Simulation summary

## CsCd4N2As (space group P4/mmm)
optPBE-vdW results
energy of formation: 0.3 eV per atom

## LiAgB2S4 (space group I-4), +1.12% shear deformation between [110] and [001]
r2SCAN meta-GGA results
energy relative to the unstrained cell: 0.245 meV/atom
shear stress: 0.501 GPa

## TaGeW2Si2 (space group Amm2), pressurized to 10 GPa
r2SCAN meta-GGA results
volume: 14 Å³ per atom

## CsCl-type LuZn, -2.4% biaxial strain parallel to (001)
r2SCAN meta-GGA results
density: 9.829 g/cm³
mean distance to the nearest neighbour: 2.978 Å
shortest distance from Zn to its first shell of neighbours: 2.978 Å
longest distance from Zn to its first shell of neighbours: 2.978 Å

## GdLiS2 (space group R-3m)
r2SCAN meta-GGA results
net moment: 1.8 μB per atom

## ordered HgS0.5Te0.5 (space group R3m)
r2SCAN meta-GGA results
volume: 31 Å³ per atom

## Lu2SiSe (space group R-3m)
MACE-MPA-0 (machine-learned potential) results
volume: 23 Å³ per atom

## Ta3Ru4Cu (space group Pmmm), -1% uniaxial strain along [001]
r2SCAN meta-GGA results
volume: 15 Å³ per atom

## Sb2Au2Sn (space group P3m1)
PET-MAD-S 1.6 (machine-learned potential) results
energy of formation: 0.1 eV per atom

## ordered CsZn1.5Cd2.5PAs2 (space group Fmm2)
SevenNet-0 (machine-learned potential) results
energy of formation: -0.2 eV per atom

## L10 NiFe (space group P4/mmm)
DFT (PBEsol) results
remark: not the ground state
density of states within about 0.4 eV of the Fermi level: 1.260 states/eV per atom
largest spin moment on one atom: 2.343 μB
measured: Fe0.5Ni0.5 (alloy, Fm-3m): ordered moment = 2.54 μB (single crystal, for Fe, 300 K, disordered, neutron scattering)

## ZnRhF6 (space group R-3)
DFT (PBEsol) results
volume: 12 Å³ per atom

## Ti5MoCo4 (space group P4/mmm), +0.75% biaxial strain parallel to (001)
SevenNet-0 (machine-learned potential) results
volume: 14 Å³ per atom

## ordered AlP0.75As0.25 (space group R3m), same cell size and shape as Ga4P3As
r2SCAN meta-GGA results
mean electron mass: 0.32 electron masses

## Au12Zn3Cu (space group Im-3m), +1.2% biaxial strain parallel to (001)
PET-OMAD-S (machine-learned potential) results
energy relative to the unstrained cell: 1.337 meV/atom
mean in-plane stress, positive in tension: 1.099 GPa

## C12H12Br4CuN2 (space group P-1), same cell size and shape as C12H12Cl4CuN2
HSE06+D3(BJ) results
remark: doubtful: a missing or small moment may come from starting with too little spin, or none
calculated band gap: 0.0 eV